Relaxed structures from a DFT study of CH3CH(CH3)NH2 adsorbed on Al/Cu-terminated θ-CuAl2(101)

They can include metastable forms and reference structures, such as a clean host or a free molecule. Learned potentials proposed many of the starting structures, and made any amorphous part.

A slab (Al48C3Cu24H9N), relaxed in rev-vdW-DF2 with the first 30 atoms held:
85
Lattice="12.0884 0 0 -3.0221 11.6434 0 0 0 25" pbc="T T F"
Al 3.979 2.763 6
Al 10.023 2.763 6
Al 0.957 6.644 6
Al 7.001 6.644 6
Al -2.065 10.525 6
Al 3.979 10.525 6
Cu 0 1.254 6.348
Cu 6.044 1.254 6.348
Cu 3.022 5.135 6.348
Cu 9.066 5.135 6.348
Cu 0 9.016 6.348
Cu 6.044 9.016 6.348
Al 0.957 3.626 6.696
Al 7.001 3.626 6.696
Al 3.979 7.507 6.696
Al 10.023 7.507 6.696
Al 0.957 11.388 6.696
Al 7.001 11.388 6.696
Al 2.065 1.235 7.896
Al 8.11 1.235 7.896
Al -0.957 5.116 7.896
Al 5.088 5.116 7.896
Al 2.065 8.997 7.896
Al 8.11 8.997 7.896
Cu 3.022 3.607 8.244
Cu 9.066 3.607 8.244
Cu 0 7.488 8.244
Cu 6.044 7.488 8.244
Cu 3.022 11.369 8.244
Cu 9.066 11.369 8.244
Al 5.077 2.072 8.611
Al 11.111 2.085 8.588
Al 2.046 5.962 8.591
Al 8.1 5.971 8.592
Al -0.97 9.846 8.591
Al 5.061 9.837 8.581
Al 6.999 3.598 9.73
Al 7.015 11.315 9.718
Al 0.968 3.569 9.763
Al 10.043 7.447 9.768
Al 3.984 7.451 9.755
Al 0.97 11.325 9.763
Cu 6.018 5.937 10.128
Cu 3.007 9.803 10.147
Cu 9.06 9.798 10.147
Cu 3.022 2.047 10.155
Cu 9.044 2.062 10.171
Cu -0.013 5.919 10.15
Al 1.009 0.469 10.499
Al 6.993 0.505 10.528
Al 3.982 4.385 10.499
Al 10.028 4.392 10.494
Al 0.965 8.252 10.511
Al 7.006 8.26 10.502
Al 11.135 1.972 11.565
Al 8.038 5.887 11.642
Al 5.038 9.746 11.644
Al 5.085 2.03 11.688
Al 2.011 5.87 11.66
Al -0.99 9.759 11.655
Cu 3.072 0.438 12.046
Cu 9.097 0.396 11.953
Cu 6.046 4.331 12.008
Cu 3.04 8.181 12.037
Cu 9.09 8.183 12.035
Cu 0 4.293 12.052
Al 1.682 2.531 12.342
Al 7.826 2.689 12.308
Al -1.363 6.385 12.349
Al 4.686 6.399 12.345
Al 1.676 10.281 12.342
Al 7.707 10.272 12.328
H 9.628 3.668 13.781
N 8.759 3.18 14.076
H 9.632 1.332 14.475
H 8.178 3.901 14.531
H 7.184 1.095 14.796
C 9.099 2.103 15.063
C 7.808 1.505 15.606
H 10.941 3.061 15.714
H 7.218 2.262 16.148
C 10.022 2.64 16.149
H 8.036 0.686 16.302
H 9.523 3.425 16.739
H 10.31 1.83 16.835

A slab (Al48C3Cu24H9N), relaxed in rev-vdW-DF2 with the first 30 atoms held:
85
Lattice="12.0884 0 0 -3.0221 11.6434 0 0 0 25" pbc="T T F"
Al 3.979 2.763 6
Al 10.023 2.763 6
Al 0.957 6.644 6
Al 7.001 6.644 6
Al -2.065 10.525 6
Al 3.979 10.525 6
Cu 0 1.254 6.348
Cu 6.044 1.254 6.348
Cu 3.022 5.135 6.348
Cu 9.066 5.135 6.348
Cu 0 9.016 6.348
Cu 6.044 9.016 6.348
Al 0.957 3.626 6.696
Al 7.001 3.626 6.696
Al 3.979 7.507 6.696
Al 10.023 7.507 6.696
Al 0.957 11.388 6.696
Al 7.001 11.388 6.696
Al 2.065 1.235 7.896
Al 8.11 1.235 7.896
Al -0.957 5.116 7.896
Al 5.088 5.116 7.896
Al 2.065 8.997 7.896
Al 8.11 8.997 7.896
Cu 3.022 3.607 8.244
Cu 9.066 3.607 8.244
Cu 0 7.488 8.244
Cu 6.044 7.488 8.244
Cu 3.022 11.369 8.244
Cu 9.066 11.369 8.244
Al 5.069 2.082 8.591
Al 11.121 2.09 8.592
Al 2.053 5.965 8.591
Al 8.083 5.956 8.581
Al -0.977 9.848 8.587
Al 5.078 9.835 8.611
Al 10.037 7.435 9.719
Al 7 11.359 9.734
Al 0.977 3.566 9.767
Al 7.007 3.569 9.755
Al 3.993 7.444 9.763
Al 0.968 11.332 9.762
Cu 3.01 2.039 10.149
Cu 9.041 2.055 10.129
Cu -0.006 5.917 10.147
Cu 6.03 5.922 10.147
Cu 3.023 9.81 10.156
Cu 9.045 9.826 10.172
Al 0.963 0.513 10.492
Al 7.006 0.502 10.501
Al 3.988 4.371 10.512
Al 10.028 4.379 10.502
Al 1.01 8.231 10.499
Al 6.993 8.268 10.528
Al 11.061 2.009 11.64
Al 8.06 5.866 11.644
Al -0.952 9.736 11.561
Al 5.034 1.988 11.659
Al 2.033 5.878 11.655
Al 5.088 9.791 11.69
Cu 9.073 0.448 12.01
Cu 0.024 4.304 12.035
Cu 6.064 4.299 12.037
Cu 3.072 8.201 12.046
Cu 9.096 8.161 11.954
Cu 3.023 0.414 12.051
Al 1.662 2.508 12.347
Al 7.709 2.516 12.345
Al -1.36 6.392 12.328
Al 4.7 6.401 12.342
Al 1.683 10.294 12.342
Al 7.834 10.45 12.318
H -2.47 11.514 13.745
N 8.788 10.977 14.067
H -2.309 9.182 14.43
H 11.206 0.02 14.544
H 7.363 8.808 14.841
C 9.225 9.921 15.038
C 7.994 9.251 15.628
H -1.054 10.983 15.617
C -1.93 10.511 16.088
H 7.384 9.971 16.198
H 8.294 8.444 16.311
H -2.448 11.267 16.699
H -1.569 9.719 16.76

A slab (Al48C3Cu24H9N), relaxed in rev-vdW-DF2 with the first 30 atoms held:
85
Lattice="12.0884 0 0 -3.0221 11.6434 0 0 0 25" pbc="T T F"
Al 3.979 2.763 6
Al 10.023 2.763 6
Al 0.957 6.644 6
Al 7.001 6.644 6
Al -2.065 10.525 6
Al 3.979 10.525 6
Cu 0 1.254 6.348
Cu 6.044 1.254 6.348
Cu 3.022 5.135 6.348
Cu 9.066 5.135 6.348
Cu 0 9.016 6.348
Cu 6.044 9.016 6.348
Al 0.957 3.626 6.696
Al 7.001 3.626 6.696
Al 3.979 7.507 6.696
Al 10.023 7.507 6.696
Al 0.957 11.388 6.696
Al 7.001 11.388 6.696
Al 2.065 1.235 7.896
Al 8.11 1.235 7.896
Al -0.957 5.116 7.896
Al 5.088 5.116 7.896
Al 2.065 8.997 7.896
Al 8.11 8.997 7.896
Cu 3.022 3.607 8.244
Cu 9.066 3.607 8.244
Cu 0 7.488 8.244
Cu 6.044 7.488 8.244
Cu 3.022 11.369 8.244
Cu 9.066 11.369 8.244
Al 5.076 2.071 8.609
Al 11.109 2.083 8.589
Al 2.045 5.963 8.59
Al 8.101 5.972 8.592
Al -0.971 9.845 8.591
Al 5.061 9.837 8.581
Al 6.997 3.599 9.723
Al 7.015 11.315 9.719
Al 0.967 3.569 9.761
Al 10.043 7.447 9.77
Al 3.984 7.451 9.755
Al 0.969 11.325 9.763
Cu -0.014 5.919 10.15
Cu 6.018 5.937 10.127
Cu 3.006 9.804 10.147
Cu 9.058 9.798 10.149
Cu 3.019 2.047 10.153
Cu 9.042 2.061 10.173
Al 1.009 0.469 10.498
Al 6.996 0.504 10.528
Al 3.98 4.386 10.498
Al 10.029 4.388 10.495
Al 0.963 8.252 10.512
Al 7.006 8.259 10.504
Al 11.134 1.967 11.568
Al 8.039 5.882 11.639
Al 5.036 9.745 11.645
Al 5.08 2.028 11.68
Al 2.01 5.87 11.659
Al -0.992 9.759 11.657
Cu 3.071 0.438 12.045
Cu 9.098 0.394 11.958
Cu 0.001 4.292 12.05
Cu 6.044 4.33 12.001
Cu 3.038 8.18 12.037
Cu 9.087 8.182 12.038
Al 1.683 2.531 12.341
Al 7.813 2.686 12.305
Al -1.367 6.381 12.348
Al 4.684 6.398 12.345
Al 1.673 10.279 12.342
Al 7.708 10.274 12.334
H 9.632 3.611 13.768
N 8.799 3.068 14.072
H 9.177 2.186 14.45
H 7.546 4.638 14.625
H 6.334 2.51 15.027
C 8.07 3.818 15.149
H 9.781 5.064 15.661
C 7.04 2.893 15.779
C 9.052 4.403 16.155
H 7.529 2.035 16.269
H 6.462 3.435 16.541
H 9.604 3.607 16.68
H 8.514 4.997 16.908

A slab (Al48C3Cu24H9N), relaxed in rev-vdW-DF2 with the first 30 atoms held:
85
Lattice="12.0884 0 0 -3.0221 11.6434 0 0 0 25" pbc="T T F"
Al 3.979 2.763 6
Al 10.023 2.763 6
Al 0.957 6.644 6
Al 7.001 6.644 6
Al -2.065 10.525 6
Al 3.979 10.525 6
Cu 0 1.254 6.348
Cu 6.044 1.254 6.348
Cu 3.022 5.135 6.348
Cu 9.066 5.135 6.348
Cu 0 9.016 6.348
Cu 6.044 9.016 6.348
Al 0.957 3.626 6.696
Al 7.001 3.626 6.696
Al 3.979 7.507 6.696
Al 10.023 7.507 6.696
Al 0.957 11.388 6.696
Al 7.001 11.388 6.696
Al 2.065 1.235 7.896
Al 8.11 1.235 7.896
Al -0.957 5.116 7.896
Al 5.088 5.116 7.896
Al 2.065 8.997 7.896
Al 8.11 8.997 7.896
Cu 3.022 3.607 8.244
Cu 9.066 3.607 8.244
Cu 0 7.488 8.244
Cu 6.044 7.488 8.244
Cu 3.022 11.369 8.244
Cu 9.066 11.369 8.244
Al 5.073 2.083 8.591
Al 11.105 2.075 8.581
Al 2.043 5.965 8.588
Al 8.097 5.952 8.608
Al 5.067 9.844 8.59
Al -0.966 9.853 8.592
Al 0.971 3.553 9.72
Al 10.018 7.479 9.723
Al 7.014 3.562 9.763
Al 3.989 7.45 9.761
Al 0.977 11.328 9.77
Al 7.007 11.332 9.755
Cu 3.014 2.035 10.149
Cu 9.051 2.042 10.147
Cu 3.009 9.8 10.15
Cu 9.041 9.818 10.128
Cu -0.025 5.943 10.174
Cu 6.042 5.928 10.153
Al 0.961 0.496 10.505
Al 7.008 0.489 10.512
Al 4.033 4.348 10.498
Al 10.019 4.387 10.53
Al 0.964 8.269 10.494
Al 7.004 8.266 10.499
Al 11.081 1.984 11.645
Al 2.07 5.847 11.563
Al -1.026 9.763 11.64
Al 5.053 1.996 11.658
Al 8.105 5.909 11.68
Al 5.032 9.75 11.659
Cu 3.043 0.419 12.038
Cu 9.083 0.418 12.037
Cu 0.032 4.276 11.958
Cu 6.094 4.319 12.045
Cu 3.024 8.173 12.05
Cu 9.067 8.211 12.004
Al 1.664 2.512 12.333
Al 7.719 2.517 12.343
Al 4.707 6.413 12.34
Al -1.244 6.579 12.31
Al 1.657 10.263 12.348
Al 7.707 10.279 12.346
H 0.623 7.44 13.75
N -0.235 6.946 14.069
H 0.101 6.052 14.458
H -1.383 8.597 14.614
H 9.361 6.558 15.046
C -0.908 7.75 15.142
H 0.886 8.883 15.632
C 10.098 6.899 15.789
C 0.116 8.279 16.137
H -1.554 6.014 16.282
H 9.564 7.484 16.551
H 0.616 7.452 16.668
H -0.376 8.916 16.886

A slab (Al48C3Cu24H9N), relaxed in rev-vdW-DF2 with the first 30 atoms held:
85
Lattice="12.0884 0 0 -3.0221 11.6434 0 0 0 25" pbc="T T F"
Al 3.979 2.763 6
Al 10.023 2.763 6
Al 0.957 6.644 6
Al 7.001 6.644 6
Al -2.065 10.525 6
Al 3.979 10.525 6
Cu 0 1.254 6.348
Cu 6.044 1.254 6.348
Cu 3.022 5.135 6.348
Cu 9.066 5.135 6.348
Cu 0 9.016 6.348
Cu 6.044 9.016 6.348
Al 0.957 3.626 6.696
Al 7.001 3.626 6.696
Al 3.979 7.507 6.696
Al 10.023 7.507 6.696
Al 0.957 11.388 6.696
Al 7.001 11.388 6.696
Al 2.065 1.235 7.896
Al 8.11 1.235 7.896
Al -0.957 5.116 7.896
Al 5.088 5.116 7.896
Al 2.065 8.997 7.896
Al 8.11 8.997 7.896
Cu 3.022 3.607 8.244
Cu 9.066 3.607 8.244
Cu 0 7.488 8.244
Cu 6.044 7.488 8.244
Cu 3.022 11.369 8.244
Cu 9.066 11.369 8.244
Al 5.058 2.073 8.578
Al 11.115 2.081 8.591
Al 2.052 5.95 8.61
Al 8.084 5.964 8.586
Al -0.98 9.844 8.589
Al 5.08 9.854 8.592
Al 7.018 3.547 9.707
Al 3.971 7.485 9.711
Al 0.968 3.56 9.763
Al 10.032 7.449 9.759
Al 0.961 11.331 9.752
Al 7.022 11.327 9.773
Cu 3.005 2.041 10.147
Cu 2.997 9.818 10.127
Cu 9.058 2.033 10.15
Cu -0.006 5.926 10.151
Cu 6.013 5.944 10.18
Cu 9.05 9.799 10.151
Al 0.96 0.489 10.511
Al 7.011 0.489 10.505
Al 10.079 4.344 10.496
Al 3.974 4.384 10.531
Al 0.953 8.27 10.495
Al 7.003 8.266 10.5
Al 8.119 5.849 11.546
Al 5.036 1.97 11.641
Al 11.093 1.994 11.66
Al 2.049 5.912 11.67
Al -1.015 9.752 11.658
Al 5.014 9.752 11.653
Cu 6.087 4.253 11.934
Cu 3.033 0.418 12.036
Cu 9.088 0.412 12.04
Cu 0.048 4.317 12.045
Cu 3.011 8.213 11.999
Cu 9.073 8.171 12.047
Al 1.669 2.514 12.342
Al 7.711 2.498 12.336
Al -1.341 6.407 12.34
Al 4.771 6.579 12.298
Al 1.658 10.285 12.339
Al 7.692 10.25 12.356
H 6.414 7.507 14.009
H 6.382 5.869 14.105
N 5.77 6.702 14.11
H 3.305 5.654 14.798
H 3.557 8.227 14.825
H 4.634 4.631 15.408
C 5.056 6.774 15.436
H 5.054 8.956 15.456
C 4.107 5.588 15.55
C 4.352 8.116 15.577
H 5.832 6.692 16.217
H 3.639 5.577 16.544
H 3.9 8.191 16.576
